First-principles data

Task: estimate the r2SCAN+rVV10 result for LiGaTe2 (P-3m1).
Answer: magnetic moment per atom 0.0 μB/atom

Task: estimate the r2SCAN result for ordered Ba0.5Ca0.5Ag2 (P6/mmm).
Answer: magnetic moment per atom 0.0 μB/atom

Q: What does r2SCAN give for Ca3ScGe4 (Pmm2) (remark: the magnetic order is undecided)?
A: The magnetic moment per atom is 0.0 μB/atom.

Q: What does PBEsol give for Nd2AlO3 (Immm) (remark: 4f moments left out)?
A: The magnetic moment per atom is 0.0 μB/atom.

Task: estimate the r2SCAN result for Be2GeO4 (Pmn21).
Answer: magnetic moment per atom 0.0 μB/atom

Q: What does r2SCAN give for LiCu3Tc6Te3S8 (R-3c)?
A: The magnetic moment per atom is 0.0 μB/atom.

Q: What does HSE06 give for Ca2MgS3 (P-3m1)?
A: The magnetic moment per atom is 0.0 μB/atom.

Q: What does r2SCAN+rVV10 give for Te3Se3 (Cm)?
A: The magnetic moment per atom is 0.0 μB/atom.

Task: estimate the r2SCAN result for Y2W3O12 (P21/c).
Answer: magnetic moment per atom 0.0 μB/atom

Task: estimate the PBEsol result for Ti5RhSb3 (P63/mcm).
Answer: magnetic moment per atom 0.0 μB/atom

Q: What does r2SCANh give for Ga4GeTe4 (I-4)?
A: The magnetic moment per atom is 0.0 μB/atom.

Task: estimate the r2SCAN+rVV10 result for full-Heusler Sr2AuBi.
Answer: magnetic moment per atom 0.0 μB/atom

Task: estimate the r2SCAN result for BaAgSb (P63/mmc).
Answer: magnetic moment per atom 0.0 μB/atom

Q: What does r2SCAN give for Sr2ThNb2WO12 (C2/c)?
A: The magnetic moment per atom is 0.0 μB/atom.

Task: estimate the r2SCAN+rVV10 result for LiInTe2 (P-4m2).
Answer: magnetic moment per atom 0.0 μB/atom

Task: estimate the HSEsol result for MgTe (Fm-3m).
Answer: magnetic moment per atom 0.0 μB/atom

Task: estimate the r2SCAN result for ZrN (P63/mmc).
Answer: magnetic moment per atom 0.0 μB/atom

Q: What does r2SCAN give for BiScO4 (Cmmm)?
A: The magnetic moment per atom is 0.0 μB/atom.

Task: estimate the r2SCAN result for Li2MoSiN4 (I-4).
Answer: magnetic moment per atom 0.0 μB/atom

Task: estimate the r2SCAN result for Al4SiC2 (Fd-3m).
Answer: magnetic moment per atom 0.0 μB/atom

Task: estimate the r2SCAN result for Cu4BeP2 (Ibam).
Answer: magnetic moment per atom 0.0 μB/atom

Q: What does PBEsol give for ZnGaAl (P3m1)?
A: The magnetic moment per atom is 0.0 μB/atom.

Q: What does HSE06+D3 give for WMo2S6 (Cmcm)?
A: The magnetic moment per atom is 0.0 μB/atom.

Q: What does r2SCAN+U give for LaFeGe2O7 (P21/c)?
A: The magnetic moment per atom is 0.0 μB/atom.